DD-r²SCAN run on ZnTe in F-43m, Zn vacancy, total spin moment of 0 μB in the 0 charge state and 1 μB in the -1 charge state (remark: the spin is unsure; from an extrapolated curve; such values missed their lab check) finished: relaxation energy in charge state 0, from the equilibrium geometry of charge state -1 = 0.88 eV